Simulation summary

Within GGA-PBEsol, the Al_{Zn} defect in Be2ZnTe3 (Cc) (1 in 6) is found to have an energy of substitution of 1.4 eV.
Sn substituting for Pd in L12 PdCu3 (Pm-3m) (1 in 8) was studied in r²SCAN, where its energy of substitution equals 0.3 eV.
Within PET-OMAD-S (machine-learned potential), the Zr_{La} defect (20-fold site) in La3Pt8Ni (R-3m) (1 in 12) is found to have an energy of substitution of 1.5 eV.
Within r²SCAN, the Sn_{Zr} defect (3-fold site) in ZrMoCN (P3) (1 in 9) is found to have an energy of substitution of 3.1 eV.
Within r²SCAN, the P_{Se} defect (next to 1 Ba, 3 Sn and 2 Sr) in BaSrSn2Se4 (P2/m) (1 in 16) (remark: doubtful: it includes the strain energy of another functional's geometry) is found to have an energy of substitution of 2.0 eV.
Ca substituting for Ba in BaAg2Sb2 (Cmme) (1 in 6) was studied in HSE, where its energy of substitution equals 1.0 eV.
Cd substituting for Ga in CrPt9Ga2 (P4/mmm) (1 in 8) was studied in r2SCAN+rVV10 (remark: doubtful: it includes the strain energy of another functional's geometry), where its energy of substitution equals 0.8 eV.
The Hf_{Sc} defect in Sc2InAlN4 (Cmmm) (1 in 8) was studied in revTPSS (remark: doubtful: it includes the strain energy of another functional's geometry), where its energy of substitution equals 0.3 eV.
Within HSE, the Cd_{Nb} defect in NbIr (P4/mmm) (1 in 16) is found to have an energy of substitution of 1.7 eV.
Within PET-OMat-S (machine-learned potential), the Si_{As} defect in Cu2AsO4 (I41/amd) (1 in 4) (remark: doubtful: it relaxed to a cell whose proportions differ from the given one's by over 8%) is found to have an energy of substitution of -4.2 eV.
Within SG4, the Mg_{Cd} defect (site 1 of 2) in CdHgSSe (Pm) (1 in 8) (remark: doubtful: it includes the strain energy of another functional's geometry) is found to have an energy of substitution of -1.3 eV.
Within PET-MAD-S 1.6 (machine-learned potential), the Mg_{Al} defect (next to 2 P and 2 Sb) in Al3PAsSb (C2221) (1 in 12) is found to have an energy of substitution of 0.5 eV.
The Sb_{Hg} defect (site 1 of 2) in Hg2ZnTe3 (P3m1) (1 in 8) was studied in HSE (remark: doubtful: it includes the strain energy of another functional's geometry), where its energy of substitution equals 2.1 eV.
Within GAM, the In_{Ga} defect (2-fold site) in ScNiGa4 (P21/m) (1 in 16) (remark: doubtful: it includes the strain energy of another functional's geometry) is found to have an energy of substitution of 0.8 eV.
Within HSE, the As_{Ge} defect (site 12 of 13) in SnGe13 (P1) (1 in 26) (remark: doubtful: it includes the strain energy of another functional's geometry) is found to have an energy of substitution of 0.7 eV.
Ge substituting for Co in VCo3 (Pm-3m) (1 in 24) was studied in r²SCAN, where its energy of substitution equals -0.5 eV.
Within GGA-PBEsol, the Bi_{Sb} defect in Y2Sb (I4/mmm) (1 in 10) is found to have an energy of substitution of 0.6 eV.
The P_{C} defect (site 2 of 4) in Hf5Ti2C7 (C2/m) (1 in 21) was studied in PET-OMat-S (machine-learned potential), where its energy of substitution equals 0.7 eV.
Ta substituting for Re in Ba2CaReO6 (I4/m) (1 in 4) was studied in rMS-RPBEl (remark: doubtful: it includes the strain energy of another functional's geometry), where its energy of substitution equals -5.5 eV.
Within r2SCAN+SOC, Ge substituting for Sn in SnHgS2 (P-3m1) (1 in 9) (remark: doubtful: it includes the strain energy of another functional's geometry) is found to have an energy of substitution of 0.8 eV.
Within PET-OMat-S (machine-learned potential), the C_{N} defect (next to 1 Hf, 1 Ti and 4 Zr) in Hf2ZrTiN4 (P4mm) (1 in 16) is found to have an energy of substitution of 1.5 eV.
Within PET-OMAD-S (machine-learned potential), Zn substituting for Ge in La3Al4Ge2 (C2/m) (1 in 6) is found to have an energy of substitution of 0.7 eV.
The Ga_{Hg} defect in HgB4O7 (mercury tetraborate) (Pmn21) (1 in 4) was studied in MACE-MPA-0 (machine-learned potential), where its energy of substitution equals -1.9 eV.
Within r2SCAN+rVV10, the Sn_{Sb} defect in Na2ScSbTe4 (P2/m) (1 in 4) is found to have an energy of substitution of -0.1 eV.
P substituting for Se in TaMo3S7Se (P3m1) (1 in 4) was studied in rVV10, where its energy of substitution equals 1.2 eV.
The Sn_{Zn} defect (next to 4 Mg and 8 Pt) in MgPt4Zn3 (I4/mmm) (1 in 15) was studied in HSE, where its energy of substitution equals 0.2 eV.
N substituting for C (next to 3 Nb and 3 Ta) in VNb2TaC4 (R-3m) (1 in 16) was studied in MACE-MPA-0 (machine-learned potential), where its energy of substitution equals -1.0 eV.
Ga substituting for In in InAl3As2Sb2 (Cm) (1 in 4) was studied in PET-OMat-S (machine-learned potential), where its energy of substitution equals -0.2 eV.
Li substituting for Ge in Fe2CoGe (F-43m) (1 in 8) was studied in r²SCAN (remark: doubtful: it includes the strain energy of another functional's geometry), where its energy of substitution equals 1.5 eV.
Within GGA-PBEsol, the La_{Sc} defect in ScNiZn4 (Pmma) (1 in 4) is found to have an energy of substitution of 0.2 eV.
The Ru_{V} defect in pyrochlore Y2V2O7 (1 in 8) was studied in r²SCAN, where its energy of substitution equals 4.5 eV.
Within r2SCAN+SOC, Sn substituting for As in In7As2Sb5 (C2/m) (1 in 6) (remark: doubtful: it includes the strain energy of another functional's geometry) is found to have an energy of substitution of 0.6 eV.